First-principles data

| crystal | theory | shortest adsorbate-to-substrate Ru–Al bond distance [angstrom] | shortest Ru-Ru bond length at the adsorbate/surface interface [angstrom] | shortest adsorbate-to-substrate O–Al bond distance [angstrom] | max. Ru-O bond length (adsorbate) [angstrom] |
|---|---|---|---|---|---|
| RuO3 adsorbate on RuAl(100), Al-terminated | rev-vdW-DF2 | 2.44 | 2.87 | 1.81 | 2.06 |